Task: estimate the HSE06 hybrid DFT result for BaZnOTe [Cmcm].
Answer: calculated direct gap E_g,dir 2.540 eV

Task: estimate the PET-MAD-S 1.6 (machine-learned potential) result for TiAl2 [Cmmm] (-3% biaxial strain in the (100) plane, other dimensions held).
Answer: strain-induced change in total energy 22.80 meV/atom and mean in-plane normal stress in the tension-positive convention -8.357 GPa